According to DFT-PBE, a 2D sheet of SnPtSe4 (+2.4% uniaxial strain in its plane, at right angles to a shortest lattice vector, other dimensions held) has an ionization potential of 5.5 eV.

At the DFT-PBE level, tetragonal ScPb2NbO6 [P4/mmm] shows an energy of formation of -2.2 eV per atom.